DFT-PBE gives BaCaSn2O6 [P4/mmm, No. 123] a me* of 0.13 m_0. DFT (LDA) gives MgAuP [P-62m, No. 189] a mean density of states in a window of roughly ±0.2 eV centred on EF of 0.136 states/eV per atom, a shear modulus (VRH average) of 14.63 GPa, an isotropic Young's modulus in the Voigt–Reuss–Hill (VRH) scheme of 42.01 GPa, a C11 of 152.6 GPa, a C12 of 119.3 GPa and a C13 of 78.50 GPa.